crystal & system & functional & remark & intrinsic activation energy of the surface step, from the adsorbed reactant [eV] \\
\hline
reaction Ir(cod)(Cp)* → Ir(cod)* + (Cp)* on Ir(111) precovered with 1.2 (Cp) per nm² & 1.61 nm² cell, cod: 1,5-cyclooctadiene & r2SCAN+rVV10//rev-vdW-DF2 & the same calculation in rev-vdW-DF2 missed its lab check on clean surfaces' barriers; DFT didn't follow the whole path & 1.16 \\
reaction Rh(MeCp)(chd)* → Rh(chd)* + (MeCp)* on Rh(111) precovered with 1.3 (MeCp) per nm² & 1.57 nm² cell, chd: 1,3-cyclohexadiene & RPBE//rev-vdW-DF2 & the saddle is mainly another motion than the bond's breaking; the reactant is unbound in this method, so this means little & 1.03 \\